Simulation summary

When MoRh5In4 in P4/mmm is calculated with r²SCAN, the plasma frequency is 4.75 eV, the v_F,rms is 5.57 ×10⁵ m/s, the ρ_0λ product is 13.4 ×10⁻¹⁶ Ω m², the plasma frequency along the direction where it is lowest is 4.69 eV, the plasma frequency along the direction where it is highest is 4.87 eV and the electrical resistivity times electron mean free path (ρ·λ) for transport along the best axis is 13.1 ×10⁻¹⁶ Ω m².

When C7H6BFO2 in P-1 is calculated with r²SCAN+rVV10, the electron occupation of the 2p subshell per oxygen atom is 4.8, the occupied O 2p band centre relative to the VBM is -4.26 eV, the electron occupation of the 2p subshell per fluorine atom is 5.3 and the occupied F 2p band centre relative to the VBM is -5.43 eV.

When Bi6PuO12 (bismuth plutonium oxide) in P-1 is calculated with r²SCAN+U, the electron occupation of the 5f subshell per plutonium atom is 4.7, the occupied Pu 5f band centre relative to the VBM is -1.91 eV, the electron occupation of the 2p subshell per oxygen atom is 4.9 and the occupied O 2p band centre relative to the VBM is -2.56 eV.

We ran r²SCAN on La2Pd5Ge in I4mm and found that its average Bader charge of La is 1.60 e, its average Bader charge of Pd is -0.62 e and its average Bader charge of Ge is -0.10 e.

We ran r²SCAN on HfGeS in P4/nmm and found that its Re(ε) at 633 nm is 12 and its ε_2 at 633 nm is 12.

When Ba2ZnO3 (barium zinc oxide) in C2/c is calculated with r²SCAN, the average Bader volume per Ba atom is 23.7 Å^3, the average Bader volume per Zn atom is 10.8 Å^3 and the average Bader volume per O atom is 15.4 Å^3.

When FrSnSe3 in P-1 is calculated with r²SCAN+rVV10, the energy above hull (E_hull) is 0.0 meV/atom, the crystallographic density D_x is 5.56 g/cc and the E_form (SOC) is -0.794 eV per atom.

We ran r²SCAN+rVV10 shifted to the HSE06 gap on K2ZrAs2 (potassium zirconium arsenide) in Ibam and found that its RI at 589 nm (along a) is 2.63, its b-axis refractive index at 589 nm is 2.49 and its index of refraction for c-polarized light (589 nm) is 1.95.